## trigonal ordered Ta1.75Nb0.25N [P3m1, #156], neutral Nb vacancy defect, relative to the pure elements, supercell of 48 atoms
r²SCAN results
formation energy: 2.62 eV